Computed values

Calculations on TlTi₅Se₈ (space group C2/m) (external pressure of 3 GPa) with LDA yield a DOS within ~0.4 eV of EF of 0.620 states/eV per atom.
Calculations on Ta₂W₃Ge₂Si₈ (space group Fmm2) ((001)-plane biaxial strain: +3%) with r²SCAN+SOC yield a DOS within ~0.4 eV of EF of 0.241 states/eV per atom.
With PBEsol, we obtain for B31 NiSi a DOS within ~0.4 eV of EF of 0.286 states/eV per atom.
With PBEsol, we obtain for ZrTa2Nb3N6 (space group Cm) (+1.5% uniaxial strain along [001]) a DOS within ~0.4 eV of EF of 0.278 states/eV per atom, an E_strain of 3.611 meV/atom and a uniaxial stress (tension positive) of 7.088 GPa.